Computed values

reaction Ti(CH3NCH2)(N(CH3)2)3* → Ti(N(CH3)2)3* + CH3NCH2* on Al-terminated γ-TiAl(110)
functional: rev-vdW-DF2
remark: a lower path, on which other bonds change too, may exist
TS Ti···N distance (bond cleavage): 3.63 Å
magnitude of the imaginary frequency at the transition state in the rigid-slab approximation: 57 cm⁻¹
net atomic Bader charges summed over the adsorbate in the transition state: -2.04 e
ΔZPE‡ (forward): -0.04 eV

ferroelectric LiNbO3 (space group R3c), As on Nb's site, with the pure elements as reservoirs
functional: rev-vdW-DF2 with HSE06 band edges
remark: not checked against measurements
formation energy ΔEf with the Fermi level at the center of the bandgap: 6.06 eV
stable charge state q at midgap EF: 0.00 e

reaction Ru(acac)3(g) + 8 O3(g) → Ru(s) + 15 CO2(g) + 21/2 H2(g), acac: acetylacetonate
functional: ωB97M(2) with measured sublimation enthalpies
remark: the same calculation in ωB97M-V missed its lab check
enthalpy change of the reaction at 298 K: -63.86 eV

the gas-phase reaction In(NMe2)3 + NH3 → In(NH2)(NMe2)2 + HNMe2
functional: transition-state theory on ωB97M(2)//PBE0-D3(BJ)
remark: not checked against measurements; the saddle lies below the separated products; the reactants first form a complex; the barrier from the reactants' complex may be much higher
log10 of the effective first-order rate constant in s⁻¹ for 100 Pa of coreactant at 200 °C: 4.0
log10 of the effective first-order rate constant in s⁻¹ for 100 Pa of coreactant at 300 °C: 3.8
log10 of the effective first-order rate constant in s⁻¹ for 100 Pa of coreactant at 400 °C: 3.6

thermal ALD of RuAl on Al-terminated RuAl(100) from Ru(acac)3, then Al(C2H5)3, doses: 10 Pa for 2 s then 100 Pa for 10 s, with 5 s purges, acac: acetylacetonate
functional: a mean-field microkinetic model on r2SCAN+rVV10//rev-vdW-DF2 (worse than guessing on published processes)
remark: this model missed its lab check; the model has no sink for the precursor's carbon, so any that stays limits growth; saturation is unsure, as dense layers rebuild the surface; no growth of RuAl, with solid C favoured; that may be false, as this functional puts deposition too far uphill; the co-reactant alone keeps depositing its own metal
net number of Al atoms deposited per unit area per cycle at 200 °C: 0.00 atoms/nm²
net number of Ru atoms deposited per unit area per cycle at 200 °C: 0.00 atoms/nm²

HfZrO4 (space group Cmmm), Au on Zr's site
functional: G0W0 from r2SCAN + r2SCAN relaxation energies
remark: spin-orbit coupling matters here, and is left out; less sure for a partly filled d or f shell; the host's gap may be too narrow; not converged with the cell's size; not checked against measurements
double acceptor level (-1/-2) above Ev: 2.82 eV
triple acceptor level (-2/-3) above Ev: 3.19 eV

isolated neutral B–Ti diatomic system, lowest state found, E_int/Vnn, with Vnn the nuclear repulsion energy
functional: scalar-relativistic r2SCAN
remark: not checked against measurements; r2SCAN's free Ti atom has a configuration that isn't the lowest in CCSD(T)
screening function Φ(R = 1.2 Å): 0.00410
screening function Φ(R = 1.3 Å): 0.00202
screening function Φ(R = 1.4 Å): 0.000533
screening function Φ(R = 1.5 Å): -0.000533
screening function Φ(R = 1.6 Å): -0.00128

diamond cubic Si (space group Fd-3m), In on Si's site next to a vacancy of Si, charge -1, spin 1, about D3d symmetry, nucleus: In with 6 Si at 2.83 to 2.85 Å, part of the defect, 2.83 Å from the atom with the most spin
functional: HSE06
N↑ − N↓ in the atom's Voronoi cell: -0.021 electrons
net s-electron spin within the atom's projector augmented-wave sphere: -0.032 electrons
p-orbital spin population in the atom's PAW sphere: -0.061 electrons
d-projected spin magnetization within the atom's PAW sphere: 0.091 electrons

the aqueous cleavage of the Zr-N bond of ZrF3-NHZr(OH)3 (a cluster model of the oxidised surface of a nitride of Zr) by HF with H3O⁺, 3 further explicit waters, etchant at 1 mol/L, its parts already together, a path on which the metal first binds the new group
functional: ωB97M-V/SMD//B3LYP-D4
remark: this method missed its lab check; includes the metal's uptake of water; the metal may hold too few waters; forms with a further bridge, which can be much lower, were left out
electronic energy of the reactant complex relative to the isolated reactants: -293.6 kJ/mol
electronic energy of the Zr–F bond-forming first transition state with respect to the separated reactants: -278.4 kJ/mol
electronic energy of the uncleaved intermediate with a new non-water group attached to the metal, relative to the sum of the isolated reactant energies: -337.4 kJ/mol
ΔE(TS2, Zr–N cleavage + H transfer) vs. separated reactants: -269.9 kJ/mol
ΔE_elec of the product complex vs. separated reactants: -368.0 kJ/mol

L12 ScAl3 (space group Pm-3m), copper-for-aluminum substitution (CuAl)
functional: PBEsol
remark: not checked against measurements
ΔE^f (hydrostatic, ΔV/V0 = -1.5%): -35 meV
ΔE^f (hydrostatic, ΔV/V0 = +1.5%): 34 meV
change in defect formation energy at -2% biaxial strain in the (001) plane, most favorable orientation: -94 meV
change in defect formation energy at +2% biaxial strain in the (001) plane, most favorable orientation: 41 meV
change in defect formation energy at -1% strain under uniaxial stress along [100], most favorable orientation: -28 meV
change in defect formation energy at +1% strain under uniaxial stress along [100], most favorable orientation: 8 meV

RhAl (space group Pm-3m), free-standing 2.32 nm thick (110) film, 11 atomic layers, 300 K, current along [1-10]
functional: RPBE on rescaled r2SCAN geometries
remark: not checked against measurements
ballistic electrical conductance per unit width with a rigid -0.2 eV shift of the Fermi level: 10.3 G₀/nm
ballistic electrical conductance per unit width with a rigid -0.1 eV shift of the Fermi level: 10.4 G₀/nm
ballistic electrical conductance per unit width with a rigid +0.1 eV shift of the Fermi level: 11.6 G₀/nm
ballistic electrical conductance per unit width with a rigid +0.2 eV shift of the Fermi level: 14.0 G₀/nm

a-SiO2 with an OH site density of 4.1 sites/nm², tricarbonyl(2,3-dimethylbutadiene)ruthenium adsorbed on a full inhibitor layer of bis(dimethylamino)dimethylsilane (bound by SiMe2(NMe2)2 + H* → SiC4H12N* + C2H7N; 2.1 per nm²), less one molecule per cell,, surface cell area 1.45 nm², p = 10 Pa
functional: transition-state theory on optB88-vdW//r2SCAN+rVV10
remark: not checked against measurements; one patch of a glass that a learned potential made; the reference layer relaxed to a lower form; the slab has a lower form; with estimated vibrations
log10 of the equilibrium site occupancy (fraction of sites) by the intact molecule at 250 °C, neglecting reactions: -6.7

the reaction CH2CCCHCHC* + O* → CHCCCHCHC* + OH* on Ir(211)
functional: r2SCAN+rVV10//rev-vdW-DF2
remark: the same calculation in rev-vdW-DF2 missed its lab check
activation energy relative to the separately adsorbed reactants: 2.10 eV

Al2Mg (space group I41/amd), at the r2SCAN equilibrium geometry
functional: r2SCAN + Boltzmann transport with a constant mean free path
remark: this method missed its lab check; the bands' parts of the mean Hall coefficient nearly cancel, so unequal scattering could change even its sign
Hall carrier concentration nH at 295 K (from the magnitude of the mean RH): 36.5 ×10²² cm⁻³
μH(295 K) per nm of mean free path: 0.225 cm² V⁻¹ s⁻¹

gas-phase ligand exchange Pt(MeCp)(CH3)3 + AlH3 → PtH(MeCp)(CH3)2 + AlH2(CH3)
functional: PW6B95-D3(BJ)//ωB97X-D3(BJ)
remark: not checked against measurements
ΔHr(T = 298 K): -57.2 kJ/mol

C54 TiSi2, oxygen interstitial (O_i), ground-state configuration along the migration path
functional: RPBE
remark: a rival form or path lies close; not checked against measurements
lowest principal value of the force dipole tensor (positive when it dilates the crystal): 2.2 eV
median of the three elastic dipole tensor eigenvalues (positive when the crystal tends to expand): 8.8 eV
largest eigenvalue of the defect force-dipole tensor (positive when the defect expands the lattice): 14.9 eV

bare Au(111) substrate, ordered monolayer of the phosphonic acid C8H19O3P (R-PO(OH)2 → RPO3* + H2, R = octyl), Γ = 3.43 molecules nm⁻², 1/cell
functional: rev-vdW-DF2
remark: not checked against measurements; without the herringbone reconstruction
grafting energy per molecule from the vapour onto the ungrafted surface (favourable when negative): 0.65 eV
grafting energy per unit area from the vapour onto the ungrafted surface (negative = favourable): 2.2 eV/nm²
Φ_bare: 5.47 eV

vanadium on W's site beside a vacancy of Se in free-standing monolayer 2H-WSe2
functional: HSE06
remark: such values missed their lab check
donor level (+1/0) above Ev: -0.14 eV
donor ionization energy (+1/0): 2.22 eV
position of the +1/0 defect transition level relative to E_vac: -5.62 eV
acceptor ionization energy (0/-1): 0.66 eV
acceptor level (0/-1) below Ec: 1.42 eV
position of the 0/-1 defect transition level relative to E_vac: -4.82 eV

gas-phase reaction MoF2(OH)3 → MoF2(OH)2 + OH
functional: ωB97M(2)//PBE0-D3(BJ)
remark: not checked against measurements
bond-breaking enthalpy at 298 K: 348.6 kJ/mol

[TeO2(HO2)(OH)3]2- (solvent: water), octahedral, singlet, ligand bound by 1 O, protonated at O; ligand, in any protonation state: peroxide
functional: ωB97M-V/SMD//B3LYP-D4 with no outer waters
Wiberg bond order between tellurium and the coordinating oxygen of the ligand: 0.43
min. Wiberg BO for Te–O(oxo): 0.83
WBI_max(Te=O): 0.86
lowest Te–hydroxide bond order (Wiberg): 0.51
largest Te–O(hydroxo) Wiberg bond index: 0.53

amorphous In-Ga-Zn-O (In:Ga:Zn = 10:1:1), O atom (bonded to 3 In and 1 Ga at 1.97 to 2.26 Å), pristine, quenched model 3
functional: r2SCAN with semicore states
remark: such values missed their lab check; a learned potential made the glass
¹⁷O quadrupole coupling C_Q (eQV_zz/h): 1.59 MHz

TaC (space group Fm-3m), randomly placed H atoms on C sites, 12.0 per 100 lattice sites, or 24% of the C sites
functional: PBEsol
root-mean-square displacement of atoms from their ideal lattice positions: 0.06 Å
largest principal strain against the perfect crystal at equal volume (in any cell, uncertain by up to 2 points): 0.2 %

tetragonal (P42/nmc) ZrO2 with Y on 3.12% of the cation sites and F on 1.56% of the anion sites, stress-free, one quasi-random Zr31YO63F cell
functional: r2SCAN+rVV10
remark: not checked against measurements
VRH bulk modulus: 190 GPa
shear modulus G (VRH): 76 GPa

fluorinated monoclinic ZrO2(-111), with 18.0 F per nm², ligand transfer F* + Sn(acac)2 → acac* + SnF(acac), which hands acac to a top Zr atom (originally bonded to 5 F and 3 O), 1.33 nm² cell
functional: RPBE//r2SCAN+rVV10
remark: r2SCAN+rVV10 missed its lab check on barriers; a lower path may exist; the saddle covers only part of the step; the starting site has a lower form; the surface is metastable, as it has a lower form
E(TS) − E(adsorbed state): 0.31 eV
ETS relative to the separated reactants: 1.09 eV
Ea,rev (from the adsorbed products): 1.89 eV
overall barrier height with desorption, max(Ej − Ei) for state j after state i: 1.09 eV